Formula, Symmetry, System, Theory, Remark, Result
AgORb, I4/mmm, (100)-plane biaxial strain: -1%, r2SCAN, -, "energy relative to the unstrained cell 0.952 meV/atom; mean in-plane stress, positive in tension -0.543 GPa"
NiSi4Ti3, Pm, under uniaxial strain of +0.75% in the [001] direction, MACE-MPA-0 (machine-learned potential), -, "energy relative to the unstrained cell 0.209 meV/atom; uniaxial stress, positive in tension 0.651 GPa"
CuMnO2, P-1, (001)-plane biaxial strain: +1.5%, MACE-MPA-0 (machine-learned potential), -, "energy relative to the unstrained cell 2.901 meV/atom; mean in-plane stress, positive in tension 2.470 GPa"
GeO4Si, Cmmm, under uniaxial strain of +2% in the [010] direction, r2SCAN, doubtful: it includes the strain energy of another functional's geometry, energy relative to the unstrained cell 6.261 meV/atom
gamma-trisilicon tetranitride, Fd-3m, (001)-plane biaxial strain: -0.5%, CHGNet 0.3.0 (machine-learned potential), -, "energy relative to the unstrained cell 0.547 meV/atom; mean in-plane stress, positive in tension -2.134 GPa"
Ge2Sb2Te5, Cm, -2.4% uniaxial strain along [010], PBEsol, -, "energy relative to the unstrained cell 7.905 meV/atom; uniaxial stress, positive in tension -3.599 GPa"
Au3CuSn4, P2/m, -1.5% uniaxial strain along [001], PET-OMat-S (machine-learned potential), -, "energy relative to the unstrained cell 0.807 meV/atom; uniaxial stress, positive in tension -0.745 GPa"
Cs2LaO8Ta2, P4/mmm, under uniaxial strain of -1.6% in the [100] direction, MACE-MPA-0 (machine-learned potential), -, "energy relative to the unstrained cell 2.240 meV/atom; uniaxial stress, positive in tension -2.504 GPa"
Al3In, I4/mmm, (001)-plane biaxial strain: -2%, PBEsol, "doubtful: the k-mesh, or the interpolation on it, may be too coarse", "energy relative to the unstrained cell 1.570 meV/atom; mean in-plane stress, positive in tension -0.373 GPa"
In2GaAlO6, P-6m2, "+3% uniaxial strain along [11-20], other dimensions held", MACE-MPA-0 (machine-learned potential), -, "energy relative to the unstrained cell 7.941 meV/atom; uniaxial stress, positive in tension 7.127 GPa"
Mo2TaW3, Amm2, shear strain of +6.75% between the [100] and [001] directions, EAM (force field), -, energy relative to the unstrained cell 29.94 meV/atom; shear stress 8.920 GPa
Ba3Nb2O9Sn, P-3m1, shear strain of +0.75% between the [11-20] and [1-100] directions, PET-MAD-S 1.6 (machine-learned potential), -, energy relative to the unstrained cell 0.163 meV/atom; shear stress 0.456 GPa
Al3AsP2, P3m1, under uniaxial strain of -0.75% in the [0001] direction, SevenNet-0 (machine-learned potential), -, "energy relative to the unstrained cell 0.453 meV/atom; uniaxial stress, positive in tension -0.889 GPa"
Hf4Sn2SiGeO16, P-4m2, +1.6% uniaxial strain along [110], r2SCAN, -, "energy relative to the unstrained cell 1.071 meV/atom; uniaxial stress, positive in tension 1.913 GPa"
Hf5S6Se2Te2, Cm, "uniaxially strained by +2% along [100], zero transverse strain", PBE+D3(BJ), -, "energy relative to the unstrained cell 1.793 meV/atom; uniaxial stress, positive in tension 1.263 GPa"
YAlO3, R-3c, +0.75% biaxial strain in the (0001) plane, PBEsol, -, "energy relative to the unstrained cell 1.577 meV/atom; mean in-plane stress, positive in tension 3.653 GPa"
Cd4HgSe2Te3, Imm2, +1% biaxial strain in the (100) plane, PBE, -, "energy relative to the unstrained cell 1.308 meV/atom; mean in-plane stress, positive in tension 0.602 GPa"
CGe3Si3Sn, Cm, under uniaxial strain of -1.5% in the [010] direction, GFN1-xTB (tight binding), -, "energy relative to the unstrained cell 0.596 meV/atom; uniaxial stress, positive in tension -0.668 GPa"
CoMnNi2, Pmmm, under uniaxial strain of -3% in the [100] direction, SevenNet-l3i5 (machine-learned potential), -, "energy relative to the unstrained cell 8.013 meV/atom; uniaxial stress, positive in tension -8.142 GPa"
Mg6O7Zn, R-3m, (0001)-plane biaxial strain: -1.2%, PET-MAD-S 1.6+D3(BJ) (machine-learned potential), -, "energy relative to the unstrained cell 3.391 meV/atom; mean in-plane stress, positive in tension -5.063 GPa"
Al5CoW2, P4/mmm, under uniaxial strain of +0.5% in the [100] direction, MACE-MPA-0 (machine-learned potential), -, "energy relative to the unstrained cell -0.014 meV/atom; uniaxial stress, positive in tension -0.052 GPa"
AlInSb2, P-4m2, under uniaxial strain of +0.5% in the [100] direction, PET-MAD-S 1.6 (machine-learned potential), -, "energy relative to the unstrained cell 0.141 meV/atom; uniaxial stress, positive in tension 0.296 GPa"
Ge3Si7, R3m, "(010) in-plane biaxial strain of +1.6%, no out-of-plane cell relaxation", PET-OMAD-S (machine-learned potential), -, "energy relative to the unstrained cell 6.394 meV/atom; mean in-plane stress, positive in tension 2.963 GPa"
N3Sc2Y, I4/mmm, "(001) in-plane biaxial strain of +1.6%, no out-of-plane cell relaxation", PET-OMat-S (machine-learned potential), -, "energy relative to the unstrained cell 8.170 meV/atom; mean in-plane stress, positive in tension 6.180 GPa"